clean Si(100)-p(2×2) surface with asymmetric dimers, C atom (bonded to 3 H and N) of intact adsorbed MeNH2, adsorbate coverage of 0.85 per nm² | PBEsol ΔSCF on r²SCAN+rVV10 geometries (remark: not checked against measurements) | core-level C 1s binding-energy shift (relative to C bonded to 3 H and N in gaseous MeNH2) -0.06 eV
bare a-InGaZnO4, C atom (in C4H10Ga; bonded to 2 H, C and Ga; C-C 1.53 Å, C-Ga 1.99 Å) of reacted GaEt3 (split into C4H10Ga (on O) and C2H5 (on Ga)), adsorbate coverage of 0.86 per nm² | r²SCAN ΔSCF on r²SCAN+rVV10 geometries (remark: not checked against measurements; one small patch, and a learned potential made the glass; other products may be lower) | core-level C 1s binding-energy shift (relative to C bonded to 2 H, C and Ga in gaseous GaEt3) -0.17 eV | initial-state part of the C 1s shift (relative to C bonded to 2 H, C and Ga in gaseous GaEt3) 1.13 eV | final-state (screening) part of the C 1s shift (relative to C bonded to 2 H, C and Ga in gaseous GaEt3) -1.30 eV
pristine α-Al2O3(0001), C atom (bonded to H and 2 C; one of 5 alike) of intact adsorbed MgCp2, adsorbate coverage of 0.73 per nm² | HSE06 ΔSCF on r²SCAN+rVV10 geometries (remark: not checked against measurements; partly dissociated, with a bond stretched by over 18%) | C 1s binding energy shift relative to C bonded to H, 2 C and Mg in gas-phase MgCp2 -1.07 eV
O-precovered Ru(0001) (0.25 ML, hcp sites, 2×2), C atom (in C2H6N; bonded to 3 H and N; one of 2 alike) of reacted Sn(NMe2)4 (split into C6H18N3Sn (on Ru) and C2H6N (on Ru)), adsorbate coverage of 0.99 per nm² | PBEsol ΔSCF on r²SCAN+rVV10 geometries (remark: not checked against measurements; other products may be lower) | C 1s core-level shift (CLS) from C bonded to 3 H and one N in the isolated Sn(NMe2)4 molecule, aligned to the vacuum level by adding the adsorbate-free slab's work function -0.89 eV
am-HfO2 with a surface OH concentration of 6.7 per nm², C atom (bonded to 3 F and C; C-F 1.33 to 1.38 Å, C-C 1.51 Å) of intact adsorbed hexafluoroacetylacetone (enol), adsorbate coverage of 0.84 per nm² | PBEsol ΔSCF on r²SCAN+rVV10 geometries (remark: not checked against measurements; one small patch, and a learned potential made the glass; at best metastable, as a reacted form is lower; a bond of the surface opens; less sure, as electrons probably drifted into a level that the hole pulls down) | C 1s core-level shift (CLS) referenced to C in gas-phase hfacH bound to 3 F and C with bond lengths to heavy atoms of 1.32, 1.34, 1.35 and 1.54 Å -1.33 eV
(111)-oriented CoSi2 with a bare surface ending in the atomic planes Si, Co, Si, C atom (bonded to H and 2 C; one of 5 alike) of intact adsorbed MgCp2, adsorbate coverage of 0.91 per nm² | PBEsol ΔSCF on r²SCAN+rVV10 geometries (remark: not checked against measurements; partly dissociated, with a bond stretched by over 18%) | core-level C 1s binding-energy shift (relative to C bonded to H, 2 C and Mg in gaseous MgCp2, after adding the adsorbate-free surface's work function) -0.71 eV
bare Mo(110) slab, C atom (bonded to 3 F and C; C-F 1.33 to 1.38 Å, C-C 1.50 Å) of intact adsorbed hexafluoroacetylacetone (enol), adsorbate coverage of 0.89 per nm² | r²SCAN ΔSCF on r²SCAN+rVV10 geometries (remark: not checked against measurements) | core-level C 1s binding-energy shift (relative to C bonded to 3 F and C in gaseous Hhfac, 1.34, 1.34, 1.34 and 1.52 Å from its heavy neighbours, after adding the adsorbate-free surface's work function) -2.53 eV | initial-state part of the C 1s shift (relative to C bonded to 3 F and C in gaseous Hhfac, 1.34, 1.34, 1.34 and 1.52 Å from its heavy neighbours, after adding the adsorbate-free surface's work function) 0.00 eV | final-state (screening) part of the C 1s shift (relative to C bonded to 3 F and C in gaseous Hhfac, 1.34, 1.34, 1.34 and 1.52 Å from its heavy neighbours, after adding the adsorbate-free surface's work function) -2.53 eV
β-gallium oxide, C-vacancy pair (C_O–V_O), charge +2, on the O site with 4 Ga at 1.87 to 2.08 Å and the O site with 3 Ga at 1.84 to 1.94 Å, atom: C with 1 O at 1.57 Å and 3 Ga at 1.94 to 2.00 Å, part of the defect | r²SCAN ΔSCF (remark: such values missed their lab check; less sure, as charge may have moved towards the hole) | C 1s core-level binding energy shift relative to interstitial C in charge state +4 -7.32 eV | C 1s XPS shift due to final-state effects (referenced to interstitial carbon in the +4 charge state) -1.00 eV
4H-silicon carbide (space group No. 186), Si-vacancy pair (Si_C–V_C), 4H polytype, charge +2, on the C site with 4 Si at 1.89 Å, atom: C with 4 Si at 1.81 to 1.94 Å, 3.1 Å from the defect | r²SCAN ΔSCF (remark: such values missed their lab check) | C 1s XPS chemical shift vs. the equivalent site in the defect-free crystal 1.08 eV | C 1s binding energy minus its site-averaged value in the defect-free lattice 1.05 eV | initial-state contribution to the C 1s core-level shift relative to the same site in the perfect crystal 1.17 eV | final-state term of the C 1s CLS (referenced to the equivalent site in the defect-free bulk) -0.09 eV
bare Co(0001), C atom (in C2H5; bonded to 2 H and C, and to 3 Co of the surface) of reacted GaEt3 (split into C4H10Ga (on Co) and C2H5 (on Co)), coverage 1.19 per nm² | PBEsol ΔSCF on r²SCAN+rVV10 geometries (remark: not checked against measurements; other products may be lower) | core-level C 1s binding-energy shift (relative to C bonded to 2 H, C and Ga in gaseous GaEt3, after adding the adsorbate-free surface's work function) -0.38 eV
distorted cubic TaN(100) without adsorbates, C atom (bonded to 3 H and N; one of 4 alike) of intact adsorbed SiMe2(NMe2)2, adsorbate coverage of 0.65 per nm² | PBEsol ΔSCF on r²SCAN+rVV10 geometries (remark: not checked against measurements; the thin slab distorts; the surface is metastable, as it has a lower form; partly dissociated, with a bond stretched by over 18%; the slab is probably too thin, so it may be 0.4 eV off; the hole is probably overscreened in this small cell) | C 1s core-level shift relative to C bonded to 3 H and N in gas-phase SiMe2(NMe2)2 after adding the work function of the adsorbate-free surface -1.46 eV
Ir(111) surface with a 1/4 ML (2×2) oxygen overlayer in fcc hollow sites, C atom (in C5MoO5; bonded to O and Mo; C-O 1.14 Å, C-Mo 2.00 Å; one of 2 alike) of reacted Mo(CO)6 (split into C5MoO5 (on Ir and O) and CO (on Ir)), adsorbate coverage of 0.98 per nm² | r²SCAN ΔSCF on r²SCAN+rVV10 geometries (remark: not checked against measurements; other products may be lower) | C 1s core-level shift (work function of the adsorbate-free surface added) with respect to C bound to O and Mo in gaseous molybdenum hexacarbonyl -2.00 eV | initial-state part of the C 1s shift (relative to C bonded to O and Mo in gaseous hexacarbonylmolybdenum, after adding the adsorbate-free surface's work function) 0.41 eV | final-state (screening) part of the C 1s shift (relative to C bonded to O and Mo in gaseous hexacarbonylmolybdenum, after adding the adsorbate-free surface's work function) -2.41 eV
bare Cu(111) slab, C atom (in C8H8O2Ru; bonded to 2 H and 2 C; one of 2 alike) of reacted tricarbonyl(1,3-cyclohexadiene)ruthenium (split into C8H8O2Ru (on Cu) and CO (on Cu)), adsorbate coverage of 1.14 per nm² | RPBE ΔSCF on r²SCAN+rVV10 geometries (remark: not checked against measurements; other products may be lower; the hole is probably overscreened in this small cell; a charge-transfer final state, so the main line may lie higher) | core-level C 1s binding-energy shift (relative to C bonded to 2 H and 2 C in gaseous Ru(chd)(CO)3, after adding the adsorbate-free surface's work function) -0.99 eV
am-SiO2 with a surface OH concentration of 4.1 per nm², C atom (in C16H41HfN4; bonded to 2 H, N and C; C-N 1.45 Å, C-C 1.52 Å; one of 5 alike) of reacted Hf(NEt2)4 (turned into C16H41HfN4 (with H from the slab, on O)), adsorbate coverage of 0.34 per nm² | r²SCAN ΔSCF on r²SCAN+rVV10 geometries (remark: not checked against measurements; one small patch, and a learned potential made the glass; the surface is metastable, as it has a lower form; other products may be lower) | core-level C 1s binding-energy shift (relative to C bonded to 2 H, N and C in gaseous Hf(NEt2)4) 0.04 eV | initial-state part of the C 1s shift (relative to C bonded to 2 H, N and C in gaseous Hf(NEt2)4) 0.45 eV | final-state (screening) part of the C 1s shift (relative to C bonded to 2 H, N and C in gaseous Hf(NEt2)4) -0.41 eV
bare Al(111) slab, C atom (bonded to 2 C and O, and to Al of the surface) of intact adsorbed acetylacetone (enol), adsorbate coverage of 0.91 per nm² | RPBE ΔSCF on r²SCAN+rVV10 geometries (remark: not checked against measurements) | core-level C 1s binding-energy shift (relative to C bonded to O and 2 C in gaseous Hacac, 1.31, 1.38 and 1.49 Å from its heavy neighbours, after adding the adsorbate-free surface's work function) -3.22 eV
2H-tungsten disulfide (space group No. 194), C-vacancy pair (C_S–V_S), 2H polytype, at the measured lattice, charge 0, atom: C with 3 W at 1.97 Å, part of the defect | r²SCAN ΔSCF (remark: such values missed their lab check) | C 1s XPS chemical shift vs. C on the S site (q = -2) 2.08 eV | initial-state term of ΔE_B(C 1s) (reference: C on the S site, defect charge -2) 1.74 eV | C 1s XPS shift due to final-state effects (referenced to carbon substituting for sulfur in the -2 charge state) 0.34 eV
SiO2/4H-SiC (polar faces), C atom (bonded to 1 C at 1.67 Å and 3 Si at 1.93 to 1.94 Å; bonded to the added C; 5.9 Å into the 4H-SiC from the interface at the C face (000-1) of 4H-SiC) at C on Si's site (charge 0; 6.4 Å into the 4H-SiC from the interface at the C face (000-1) of 4H-SiC) in a stack | PBEsol ΔSCF on HSE06 geometries (remark: atoms' shifts narrowly missed their lab check; one small model of the interface) | C 1s core-level shift relative to the mean binding energy inside defect-free 4H-SiC 0.64 eV | C 1s initial-state shift with respect to the average binding energy in the interior of the 4H-SiC without the defect 0.77 eV | screening contribution to the C 1s binding-energy shift, referenced to the average peak position inside the 4H-SiC without the defect -0.13 eV
bare W(110) slab, C atom (in C8H24N4Ta; bonded to 3 H and N, and to W of the surface) of reacted Ta(NMe2)5 (split into C8H24N4Ta (on W) and C2H6N (on W)), adsorbate coverage of 0.88 per nm² | PBEsol ΔSCF on r²SCAN+rVV10 geometries (remark: not checked against measurements; other products may be lower) | C 1s BE shift (adsorbate-free surface WF added, ref. C bonded to 3 H and N in PDMAT gas) -0.33 eV
bare NiSi(010), in the setting Pnma, whose b is the shortest axis, C atom (in CH3Ga; bonded to 3 H and Ga) of reacted GaMe3 (split into CH3Ga (on Ni and Si) and 2 × CH3 (on Si)), coverage 0.89 per nm² | r²SCAN ΔSCF on r²SCAN+rVV10 geometries (remark: not checked against measurements; the thin slab distorts; the surface is metastable, as it has a lower form; other products may be lower) | C 1s core-level shift (CLS) referenced to C with 3 H and one Ga as bonded neighbors in the free TMGa molecule, corrected by adding the work function of the adsorbate-free surface -1.36 eV | initial-state part of the C 1s shift (relative to C bonded to 3 H and Ga in gaseous GaMe3, after adding the adsorbate-free surface's work function) 0.86 eV | final-state (screening) part of the C 1s shift (relative to C bonded to 3 H and Ga in gaseous GaMe3, after adding the adsorbate-free surface's work function) -2.22 eV
clean RuAl(110), C atom (in C2H6N; bonded to 3 H and N, and to Ru of the surface) of reacted Sn(NMe2)4 (split into C6H18N3Sn (on Al and Ru) and C2H6N (on Al and Ru)), adsorbate coverage of 1.00 per nm² | r²SCAN ΔSCF on r²SCAN+rVV10 geometries (remark: not checked against measurements; other products may be lower) | C 1s core-level shift (CLS) from C bonded to 3 H and one N in the isolated Sn(NMe2)4 molecule, aligned to the vacuum level by adding the adsorbate-free slab's work function -0.91 eV | carbon 1s binding-energy shift due to initial-state effects, relative to C bonded to 3 H and N in an isolated TDMASn molecule, aligned to vacuum by adding the adsorbate-free slab's work function 1.79 eV | final-state (screening) part of the C 1s shift (relative to C bonded to 3 H and N in gaseous Sn(NMe2)4, after adding the adsorbate-free surface's work function) -2.70 eV
clean AlN(10-10), C atom (bonded to H, 2 C and Mg; one of 4 alike) of intact adsorbed MgCp2, adsorbate coverage of 1.08 per nm² | r²SCAN ΔSCF on r²SCAN+rVV10 geometries (remark: not checked against measurements; partly dissociated, with a bond stretched by over 18%) | C 1s binding energy shift relative to C bonded to H, 2 C and Mg in gas-phase MgCp2 -0.11 eV | initial-state part of the C 1s shift (relative to C bonded to H, 2 C and Mg in gaseous MgCp2) 1.29 eV | final-state (screening) part of the C 1s shift (relative to C bonded to H, 2 C and Mg in gaseous MgCp2) -1.40 eV
diamond (carbon), C-C pair (C_i–C_i), charge 0, atom: C with 4 C at 1.56 to 1.62 Å, 2.4 Å from the defect | r²SCAN ΔSCF (remark: such values missed their lab check) | C 1s binding energy shift with respect to the pristine bulk 0.20 eV | initial-state C 1s binding-energy shift with respect to the pristine crystal 0.40 eV | screening contribution to the C 1s binding-energy shift with respect to the pristine crystal -0.20 eV
hydroxylated wurtzite ZnO(0001), with 5.6 bridging OH per nm², C atom (in C2H5O3Zn; bonded to 2 H, C and Zn) of the adsorbed product of the step O-ZnEt* + O3 → O-Zn(CH2CH2-OOOH)* (earlier: ZnEt2 binds at O-H and loses Et as C2H6), coverage 0.92 per nm² | r²SCAN ΔSCF on r²SCAN+rVV10 geometries (remark: not checked against measurements; the slab has an unscreened polarization field; the product may have lower forms) | core-level C 1s binding-energy shift (relative to C bonded to 2 H, C and Zn in gaseous ZnEt2) -2.08 eV | initial-state part of the C 1s shift (relative to C bonded to 2 H, C and Zn in gaseous ZnEt2) -0.97 eV | final-state (screening) part of the C 1s shift (relative to C bonded to 2 H, C and Zn in gaseous ZnEt2) -1.11 eV
OH-terminated m-ZrO2(-111) (4.5 bridging OH nm⁻²), C atom (in C12H33HfN4; bonded to 3 H and C; one of 4 alike) of reacted Hf(NEtMe)4 (turned into C12H33HfN4 (with H from the slab, on O and Zr)), adsorbate coverage of 0.75 per nm² | PBEsol ΔSCF on r²SCAN+rVV10 geometries (remark: not checked against measurements; other products may be lower) | C 1s binding energy shift relative to C bonded to 3 H and one C in gas-phase Hf(NEtMe)4 -0.86 eV